{"compound": "InGaZnO₄ in the amorphous state", "system": "In atom (bonded to 6 O at 2.10 to 2.40 Å), defect-free, quenched sample 5", "method": "r²SCAN with semicore states", "remark": "such values missed their lab check, which had only other elements; a learned potential made the glass", "quadrupole coupling C_Q of ¹¹⁵In [MHz]": -244}